bare monoclinic HfO2(001), ordered monolayer of the carboxylic acid C8H8O2 (R-COOH → RCOO* + H*, R = benzyl, H* on a surface anion); BEEF-vdW on rev-vdW-DF2 geometries (remark: not checked against measurements; the surface may rebuild to a lower form; a small difference, which magnifies errors; at one density or more, includes a rearrangement of the surface); differential reaction energy per molecule from 2.53 to 3.79 molecules/nm² (negative = favorable) -1.3 eV
MeOH adsorbed on AlN(10-10), with one OH on each top Al and one H on each top N, coverage 1.08 per nm², intact; RPBE-D3//r2SCAN+rVV10 (remark: not checked against measurements; the surface is metastable, as it has a lower form); adsorption energy E_ads (negative = exothermic) -0.56 eV
OH-terminated amorphous SiO2 (4.1 OH nm⁻²), band of the rock of CH3 bonded to N (mixed with the rock of CH3 bonded to C; rock of CH2 bonded to C and N; the lower in wavenumber of 2 such; 4 modes per cell) at the reacting site before the step (O)2Hf(NEtMe)2* + H2O → (O)2Hf(NEtMe)(OH)* + HNEtMe (earlier: Hf(NEtMe)4 binds at O-H and loses NEtMe as HNEtMe, then the grafted group loses NEtMe as HNEtMe to another O-H), 1.5 nm² surface cell; r2SCAN+rVV10 (remark: not checked against measurements; one small patch, and a learned potential made the glass); surface-normal component of the infrared intensity per cell 8.4 km/mol
hexagonal silicon carbide (No. 186), Si in an interstitial site at the C core of the sessile vacancy-type Frank partial, 4H polytype, b = 1/4[0001], ξ along ⟨11-20⟩, faulted (0001) plane, lowest-energy core among those searched, 12.3 Å line length per defect; r2SCAN (remark: this method missed its lab check in Si; may include the metastable core's own relaxation); segregation energy to the dislocation with E_F at VBM + 0.57 eV, sign chosen so that positive means attraction 6.96 eV; segregation energy to the dislocation with E_F at VBM + 1.74 eV, sign chosen so that positive means attraction 8.37 eV
Sn on Ga's site with added H near the interface of amorphous HfO2 on amorphous InGaZnO4, 1.2 Å into the amorphous InGaZnO4 from interface 1; r2SCAN (remark: one site in one model; one charge is only metastable; the glass itself may hold the carrier; includes a wider rearrangement of the stack; an unsure charge correction; the same calculation in HSE06 missed its lab check); (+2/0) charge transition level above the VBM of amorphous InGaZnO4 2.47 eV
the reaction SiCl3CH3* → CH3* + SiCl3* on Mo/Si-terminated tetragonal MoSi2(110); RPBE//rev-vdW-DF2 (remark: DFT didn't follow the whole path); E_a from the adsorbed reactant 1.60 eV; E_TS relative to the gas-phase reactant 1.37 eV
amorphous InGaZnO4 of low density (5.53 g/cm³), Ga atom (with a share of the trapped electrons; neighbours O at 1.87, 1.90 and 1.93 Å; nearest metal In at 2.72 Å; 1.76 Å from the defect) at an O vacancy (charge 0; the missing O was bonded to 2 In and 2 Ga; nearest metals Ga at 1.8 Å, In at 1.9 Å, Ga at 2.4 Å, In at 2.6 Å and Ga at 3.4 Å); r2SCAN (remark: a learned potential made the glass); gain ΔN_s in sphere-integrated s-state occupation, referenced to the same atom in the defect-free system 0.10
acac-covered Pt(111), 1.69 nm² cell, acac: acetylacetonate; r2SCAN+rVV10//rev-vdW-DF2 (remark: not checked against measurements); average formation energy per adsorbate at a coverage of 0.6 nm⁻², relative to gas-phase CH4, H2O and H2 5.12 eV; average formation energy per adsorbate at a coverage of 1.2 nm⁻², relative to gas-phase CH4, H2O and H2 5.15 eV; average formation energy per adsorbate at a coverage of 1.8 nm⁻², relative to gas-phase CH4, H2O and H2 5.14 eV; average formation energy per adsorbate at a coverage of 2.4 nm⁻², relative to gas-phase CH4, H2O and H2 5.18 eV; average formation energy per adsorbate at a coverage of 3.0 nm⁻², relative to gas-phase CH4, H2O and H2 5.30 eV; average formation energy per adsorbate at a coverage of 3.5 nm⁻², relative to gas-phase CH4, H2O and H2 5.61 eV
hexagonal hafnium diboride (No. 191), K_Hf; r2SCAN; q_Bader(K) 0.49 e; magnetic moment on the K atom 0 Bohr magnetons; trace of the relaxation volume tensor 7.5 Å3; nearest K–B separation 2.56 Å; nearest K–Hf separation 3.13 Å
amorphous In-Ga-O with In:Ga = 1:1, O atom (bonded to 4 In; to 2 In and 1 Ga without the defect; 3.09 Å from the defect) at an O vacancy holding one H (charge -1; as H on metal; the missing O was bonded to 1 In and 2 Ga; nearest metals Ga at 2.0 Å, Ga at 2.2 Å, In at 2.3 Å, In at 2.8 Å and In at 3.5 Å); r2SCAN (remark: such values missed their lab check; a learned potential made the glass; metals trap two of the electrons, and in HSE06 such forms are almost never as stable as charge +1; includes a lasting rearrangement of the glass); C_Q(¹⁷O) -2.85 MHz; EFG tensor asymmetry 0.47
SiO2 film on (11-20)-oriented 4H-SiC, C atom (bonded to 3 Si at 1.75 to 1.78 Å; 2.9 Å from the defect's centre; 1.0 Å into the 4H-SiC from the interface) at a C vacancy (charge 0; 2.2 Å into the 4H-SiC from the interface) in a stack; r2SCAN ΔSCF on HSE06 geometries (remark: atoms' shifts narrowly missed their lab check; one small model of the interface; atoms move off their sites); ΔBE (C 1s, same atom, with defect minus without) -3.79 eV
near-interfacial O_i defect in an a-HfO2/a-InGaZn4O7 stack, 0.1 Å from interface 2 in a-HfO2, bonded to 1 O for q = +2 and to 2 Hf + 1 In for q = -2; TASK (remark: one site in one model; a metastable level in HSE06; the glass itself may hold the carrier; the defect moves or rebonds away from this site; not converged with the cell's size; the same calculation in HSE06 missed its lab check); (+1/-2) charge transition level above the VBM of amorphous InGaZn4O7 0.78 eV
the reaction Si3H8* → SiH3SiH2SiH2* + H* on Si/Ti-terminated Ti5Si3(0001); harmonic transition-state theory on optB88-vdW//rev-vdW-DF2 (remark: the same calculation in rev-vdW-DF2 missed its lab check on barriers; the program warned about an electronic state; an adsorbate has partly split; it probably has a faster way to split); log10(k_rev/s⁻¹) at 300 °C, per site at unit coverages -3.4
tungsten, W-vacancy-assisted migration of W-site Ga, path: the lowest for long-range travel; PBEsol (remark: this method missed its lab check); lowest eigenvalue of the saddle-point elastic dipole tensor relative to the orientation-averaged ground state (positive for lattice expansion) -5.4 eV; second-largest eigenvalue of the migration dipole tensor P_sad − ⟨P_gs⟩, ground state averaged over its orientations, positive sign for dilation 2.8 eV; highest principal value of the activation elastic dipole tensor (saddle point minus orientation-averaged ground state, positive for expansion) 3.3 eV
amorphous phase of In-Ga-Zn-O with 10:1:1 cation stoichiometry, O atom (bonded to 3 In and 1 Zn; 2.83 Å from the defect) at an O vacancy holding one H (charge -1; as H on metal; the missing O was bonded to 4 In; nearest metals In at 2.0 Å, In at 2.5 Å, In at 2.5 Å, Ga at 2.7 Å and In at 3.2 Å); r2SCAN (remark: not checked against measurements; a learned potential made the glass; it may ionize in a larger cell; metals trap two of the electrons, and in HSE06 such forms are almost never as stable as charge +1; includes a lasting rearrangement of the glass; without the cell's charged background, about 0.2 eV higher per unit of positive charge; with the core hole its sign may differ); O 1s binding energy shift in the initial-state approximation, relative to the O mean in the pristine film 0.08 eV; initial-state O 1s core-level binding energy shift relative to the same atom in the defect-free structure -0.48 eV
bare Ir(111), band of the C-C stretch of CH2 bonded to C and Ir (one mode per cell) at the reacting site after the step Ru(EtCp)2 → C14H17Ru* + H* (Ru(EtCp)2 dissociates at a C-H bond of an ethyl's CH3), 1.0 nm² cell; r2SCAN+rVV10 (remark: the product may have lower forms); mean length of the bonds involved in the stretch 1.527 Å; Cartesian interatomic force constant along the bond 15.8 eV/Å²; weight of the assigned motion in the band 46 %